compound & space group & system & theory & remark & result & experiment \\
\hline
In4BPSb4 & R3m & - & PET-OMat-S (machine-learned potential) & - & lowest zone-centre optic mode frequency (negative when imaginary) -176.5 cm-1 & - \\
Y$_{2}$FeCo$_{3}$ intermetallic & No. 166 & - & PET-OMat-S (machine-learned potential) & - & lowest zone-centre optic mode frequency (negative when imaginary) 109.6 cm-1 & - \\
Hf$_{2}$ZrVO$_{8}$ (hafnium zirconium vanadium oxide) & No. 111 & - & PET-OMat-S (machine-learned potential) & - & lowest zone-centre optic mode frequency (negative when imaginary) 94.24 cm-1 & - \\
Mg3LaZr2 & P4/mmm & - & SevenNet-l3i5 (machine-learned potential) & - & lowest zone-centre optic mode frequency (negative when imaginary) 46.30 cm-1 & - \\
Ti$_{5}$CoZn$_{4}$ intermetallic & No. 123 & - & PET-OMat-S (machine-learned potential) & - & lowest zone-centre optic mode frequency (negative when imaginary) 56.96 cm-1 & - \\
FIN$_{2}$Sr$_{4}$ & No. 166 & - & PET-MAD-S 1.6 (machine-learned potential) & - & lowest zone-centre optic mode frequency (negative when imaginary) 37.47 cm-1 & - \\
Ag2Cu3PdSn2 & Pm & - & PET-OMat-S (machine-learned potential) & - & lowest zone-centre optic mode frequency (negative when imaginary) 59.23 cm-1 & - \\
Zn2Sb2O7 & C2/m & - & PET-OMAD-S (machine-learned potential) & - & lowest zone-centre optic mode frequency (negative when imaginary) 57.22 cm-1 & - \\
BaLaC (barium lanthanum carbide) & No. 129 & - & MACE-MPA-0 (machine-learned potential) & - & lowest zone-centre optic mode frequency (negative when imaginary) 48.59 cm-1 & - \\
CLu$_{3}$P & No. 63 & - & PET-OMAD-S (machine-learned potential) & - & lowest zone-centre optic mode frequency (negative when imaginary) 74.75 cm-1 & - \\
V$_{3}$Co$_{2}$ intermetallic & No. 123 & - & PET-OMat-S (machine-learned potential) & - & lowest zone-centre optic mode frequency (negative when imaginary) 69.53 cm-1 & - \\
Cu$_{5}$O$_{8}$ (copper oxide) & No. 216 & - & PET-OMat-S (machine-learned potential) & - & lowest zone-centre optic mode frequency (negative when imaginary) 127.0 cm-1 & - \\
FrRb2Ag3Sb2 & R-3m & - & r2SCAN & - & lowest zone-centre optic mode frequency (negative when imaginary) 34.45 cm-1 & - \\
Ce$_{2}$CoGe (cerium cobalt germanide) & No. 11 & - & MACE-MPA-0 (machine-learned potential) & - & lowest zone-centre optic mode frequency (negative when imaginary) 48.50 cm-1 & - \\
MnTe2 & Pnnm & - & PET-OMat-S (machine-learned potential) & - & lowest zone-centre optic mode frequency (negative when imaginary) 96.11 cm-1 & - \\
ScPdNiGa & P63mc & - & PET-OMat-S (machine-learned potential) & - & lowest zone-centre optic mode frequency (negative when imaginary) 74.78 cm-1 & - \\
BaSrTiS$_{4}$ (barium strontium titanium sulfide) & No. 107 & - & SevenNet-l3i5 (machine-learned potential) & - & lowest zone-centre optic mode frequency (negative when imaginary) 48.06 cm-1 & - \\
Y4CGa2 & I4/mmm & - & PBEsol & - & lowest zone-centre optic mode frequency (negative when imaginary) 83.17 cm-1 & - \\
CaCoNiSi$_{2}$ (calcium cobalt nickel silicide) & No. 119 & - & PBEsol & - & lowest zone-centre optic mode frequency (negative when imaginary) 195.3 cm-1 & - \\
Hf$_{2}$ZrTaO$_{8}$ (hafnium zirconium tantalum oxide) & No. 25 & - & MACE-MPA-0 (machine-learned potential) & - & lowest zone-centre optic mode frequency (negative when imaginary) 25.45 cm-1 & - \\
Br$_{2}$CSe$_{4}$ & No. 33 & under an applied pressure of 0.5 GPa & r²SCAN+D3(BJ) & - & lowest zone-centre optic mode frequency (negative when imaginary) 18.97 cm-1 & - \\
HfO$_{4}$Si & No. 216 & - & PBEsol & - & lowest zone-centre optic mode frequency (negative when imaginary) 49.41 cm-1; direction-averaged optical dielectric constant 2.256; long-wavelength index of refraction (isotropic average) 1.502; birefringence Δn (n$_{e}$ − n$_{o}$) 0.000 & HfO4Si (phase not stated): electronic permittivity = 3.8 \\
AgRu2Al3In & Amm2 & - & PET-OMAD-S (machine-learned potential) & - & lowest zone-centre optic mode frequency (negative when imaginary) 33.46 cm-1 & - \\
Cr$_{4}$AgZnTe$_{8}$ (chromium silver zinc telluride) & No. 216 & - & PET-OMat-S (machine-learned potential) & - & lowest zone-centre optic mode frequency (negative when imaginary) 62.04 cm-1 & - \\
Pt4NiCu5 & P4/mmm & - & EAM (force field) & doubtful: it relaxed to a cell whose proportions differ from the given one's by over 8% & lowest zone-centre optic mode frequency (negative when imaginary) 39.16 cm-1 & - \\
Ni3Co2 & Cmmm & - & r2SCAN & - & lowest zone-centre optic mode frequency (negative when imaginary) -85.59 cm-1 & - \\
BaAg2MnS4 & I222 & - & SevenNet-0 (machine-learned potential) & doubtful: it relaxed to a cell whose proportions differ from the given one's by over 8% & lowest zone-centre optic mode frequency (negative when imaginary) 32.19 cm-1 & - \\
CaO$_{3}$P & No. 148 & - & SevenNet-l3i5+D3(BJ) (machine-learned potential) & - & lowest zone-centre optic mode frequency (negative when imaginary) -395.9 cm-1 & - \\
Ni$_{2}$AuCuSn$_{4}$ intermetallic & No. 164 & - & PBEsol & - & lowest zone-centre optic mode frequency (negative when imaginary) 68.35 cm-1 & - \\
NiPdSe$_{2}$ (nickel palladium selenide) & No. 58 & - & MACE-MPA-0 (machine-learned potential) & - & lowest zone-centre optic mode frequency (negative when imaginary) -70.43 cm-1 & - \\
ordered Mg$_{0.5}$Cd$_{0.5}$Se$_{0.5}$Te$_{0.5}$ & No. 160 & under biaxial strain of +2% in the (10$\bar{1}$0) plane, other dimensions fixed & PBEsol & - & lowest zone-centre optic mode frequency (negative when imaginary) 41.85 cm-1 & - \\
Ba$_{2}$AlSnAs (barium aluminum tin arsenide) & No. 11 & - & MACE-MPA-0 (machine-learned potential) & - & lowest zone-centre optic mode frequency (negative when imaginary) 38.38 cm-1 & - \\